DFT results

TiPdSi2 (Pmn21) by DFT (PBE) -> bulk modulus 143 GPa
GaAlNP (P3m1) by DFT (PBEsol) -> bulk modulus 110 GPa
PtWTa₂Si₂Ge₂ (#6) by PET-OMat-S (machine-learned potential) -> bulk modulus 156 GPa
SnFe₂Ge (#187) by PET-OMat-S (machine-learned potential) -> bulk modulus 98 GPa